We ran r2SCAN+rVV10 on palladium selenide (Pd2Se3) in Cmcm, #63 and found that its median of the optical transition energies is 2.581 eV. When KBa2O6Br in R-3 is calculated with revTPSS, the median of the optical transition energies is 9.306 eV. When lithium yttrium oxide (LiYO2) in P4/nmm, #129 is calculated with TPSS, the median of the optical transition energies is 8.839 eV. We ran PBEsol on pyrite-type GeN2 (under uniaxial strain of -3% in the [111] direction, other dimensions fixed) and found that its median of the optical transition energies is 8.191 eV, its elastic strain energy is 15.40 meV/atom and its longitudinal stress in uniaxial tension (+) or compression (−) is -19.14 GPa. We ran r²SCAN on carbon dioxide in R-3c, #167 (under 1 GPa pressure) and found that its median of the optical transition energies is 9.953 eV. When strontia in P63/mmc, #194 (under biaxial strain of -1% in the (11-20) plane) is calculated with SCAN, the median of the optical transition energies is 9.077 eV. When TlSe-type indium(II) telluride (under uniaxial strain of +2.4% in the [001] direction, other dimensions fixed) is calculated with r²SCAN, the median of the optical transition energies is 3.263 eV, the elastic strain energy is 3.270 meV/atom and the longitudinal stress in uniaxial tension (+) or compression (−) is 1.328 GPa. When B1 magnesium telluride (+1% [001] uniaxial strain) is calculated with TPSS, the median of the optical transition energies is 4.384 eV, the elastic strain energy is 0.674 meV/atom and the longitudinal stress in uniaxial tension (+) or compression (−) is 0.807 GPa. We ran r²SCAN on PtTl2F6 in P-3m1 (+1.5% uniaxial strain along [1-100]) and found that its median of the optical transition energies is 7.172 eV, its elastic strain energy is 0.243 meV/atom and its longitudinal stress in uniaxial tension (+) or compression (−) is 0.482 GPa. When HgSiS in P3m1 is calculated with r2SCAN+rVV10, the median of the optical transition energies is 2.306 eV. We ran r²SCAN on BaSc2Te4O12 in P-1 and found that its median of the optical transition energies is 7.770 eV. We ran r²SCAN on O3-NaScO2 in R-3m, #166 (+4.5% shear, axes [0001] and [1-100]) and found that its median of the optical transition energies is 8.743 eV, its elastic strain energy is 4.324 meV/atom and its shear stress is 2.734 GPa.